First-principles data

formula & case & functional & remark & onset of the O K-edge absorption (where the cross-section reaches 0.25 Mb) [eV] & centroid of the O K-edge absorption (over 528 to 548 eV) [eV] & peak energy of the O K-edge absorption (1st of 2 peaks) [eV] & peak energy of the O K-edge absorption (2nd of 2 peaks) [eV] \\
\hline
low-density amorphous InGaZnO₄ (5.24 g/cm³) & O atom (neighbours Ga at 1.84 Å (which has 4 O), In at 2.11 Å (5 O), In at 2.12 Å (4 O); 2.98 Å from the defect) at an O vacancy (charge +2; the missing O was bonded to 2 In and 2 Zn; nearest metals Zn at 2.3 Å, In at 2.5 Å, Zn at 3.1 Å, Ga at 3.3 Å and In at 3.3 Å), smeared by 1 eV, energy axis anchored to the peak position measured for ZnO & r²SCAN with a full core hole & such values missed their lab check; a learned potential made the glass & 531.81 & 538.12 & 533.1 & 535.6 \\